single Ca interstitial in silicon-rich amorphous SiN:H with 13% H content, net charge 0, mean of per-cell minimum-energy sites / DD-PBE0 on r2SCAN geometries (remark: not checked against measurements; the glass is a bond-switching model) / E$_{sol}$ vs. isolated Ca atom: -2.67 eV
an extra Fe atom in fluorosilicate glass (SiOF) with 7% F, charge 0, mean over cells' lowest sites / PBEsol on r2SCAN geometries (remark: not checked against measurements; the glass is a bond-switching model) / dissolution energy relative to bulk Fe: 4.32 eV / E$_{sol}$ vs. isolated Fe atom: -1.34 eV
cubic NiSi$_2$ (No. 225), Hf-on-Ni substitution, element-rich limits at μ$_i$ = μ$_i$(pure element) or where a vacancy formation energy reaches zero, other compounds neglected / optB86b-vdW on r2SCAN geometries (remark: not checked against measurements) / solution energy of Hf under Ni-rich conditions, relative to bulk Hf: 3.02 eV / solution energy of Hf under Si-rich conditions, relative to bulk Hf: 2.03 eV
TiSi2 (Cmcm), P trapped at a vacancy of Si, the lowest of the inequivalent Si sites, P next to 2 Si and 6 Ti, including the vacancy's formation, P taken from P2 gas, removed Si referred to the pure element / r2SCAN (remark: not checked against measurements) / energy of solution ΔE$_{sol}$ (ZPE not included): -1.03 eV / E$_{sol}$ (with ZPE): -1.00 eV
an extra Fe atom in organosilicate glass (SiCOH) with two methyl groups to three Si, charge 0, mean over cells' lowest sites / r2SCAN (remark: not checked against measurements; the glass is a bond-switching model) / dissolution energy relative to bulk Fe: 3.38 eV / E$_{sol}$ vs. isolated Fe atom: -1.25 eV
hexagonal NbN (No. 187), Cl at a vacancy trap on the Nb sublattice, Cl with 6 N and 8 Nb neighbors, including Nb vacancy formation, chemical potentials from gaseous Cl$_2$ for Cl and the pure element for Nb / r2SCAN+rVV10 on rescaled r2SCAN geometries (remark: not checked against measurements) / energy of solution ΔE$_{sol}$ (ZPE not included): 6.76 eV / solution energy including r2SCAN zero-point energy: 6.79 eV
cubic AuAl$_2$ (No. 225), Y-on-Au substitution / optB86b-vdW on r2SCAN geometries (remark: not checked against measurements) / Y impurity formation energy, referenced to bulk Y and bulk Au: 3.01 eV
tetragonal MoSi$_2$ (No. 139), O at a vacancy trap on the Si sublattice, O adjacent to 2 Si and 1 Mo, including the cost of creating the Si vacancy, relative to gas-phase O$_2$ and pure silicon / PBEsol on rescaled r2SCAN geometries (remark: not checked against measurements; vacancy energies converge slowly with the cell's size in this crystal) / energy of solution ΔE$_{sol}$ (ZPE not included): 1.52 eV / solution energy including r2SCAN zero-point energy: 1.55 eV
amorphous HfSiO$_4$ with one added Ti atom, q = +3, midgap Fermi level, mean over the most stable site in each supercell / PBEsol on r2SCAN geometries (remark: not checked against measurements; a learned potential made the glass) / dissolution energy relative to bulk Ti: -1.32 eV / E$_{sol}$ vs. isolated Ti atom: -7.14 eV
hexagonal NbB$_2$ (No. 191), O interstitial, ground-state configuration, O adjacent to 2 B, O$_2$ gas as the O reservoir / RPBE on rescaled r2SCAN geometries (remark: not checked against measurements; the real crystal is probably full of vacancies, unlike this ideal one) / energy of solution ΔE$_{sol}$ (ZPE not included): 2.14 eV / solution energy including r2SCAN zero-point energy: 2.22 eV
cubic RuAl (No. 221), Rh-on-Ru substitution, element-rich limits at μ$_i$ = μ$_i$(pure element) or where a vacancy formation energy reaches zero, other compounds neglected / PBEsol on r2SCAN geometries (remark: not checked against measurements) / solution energy of Rh under Ru-rich conditions, relative to bulk Rh: -1.05 eV / solution energy of Rh under Al-rich conditions, relative to bulk Rh: -2.30 eV
hexagonal TaB$_2$ (No. 191), Mo interstitial / RPBE on r2SCAN geometries (remark: not checked against measurements; it pushes an atom of B off its site) / dissolution energy of Mo, referenced to bulk Mo: 8.88 eV
a-LaAlO$_3$, one H2O molecule, lowest-energy site in one cell, centered 2.26 Å from the nearest atom of the pristine glass, shortest contact H–O 1.44 Å / r2SCAN+rVV10 (remark: not checked against measurements; a learned potential made the glass; for the intact gas, which may also react with the glass; a lower site may be missing) / solution energy (relative to the free gas, negative if bound): -0.69 eV / zero-point energy (ZPE) contribution to the energy of solution: 0.12 eV
hexagonal MoP (No. 187), Ag-on-P substitution / PBEsol on r2SCAN geometries (remark: not checked against measurements) / Ag impurity formation energy, referenced to bulk Ag and bulk P: 4.03 eV
cubic WN (No. 221), Sn-on-W substitution / RPBE on r2SCAN geometries (remark: not checked against measurements) / Sn impurity formation energy, referenced to bulk Sn and bulk W: 4.15 eV
cubic RhAl (No. 221), Ca-on-Al substitution, element-rich limits at μ$_i$ = μ$_i$(pure element) or where a vacancy formation energy reaches zero, other compounds neglected / PBEsol on r2SCAN geometries (remark: not checked against measurements) / solution energy of Ca under Rh-rich conditions, relative to bulk Ca: -0.17 eV / solution energy of Ca under Al-rich conditions, relative to bulk Ca: 1.77 eV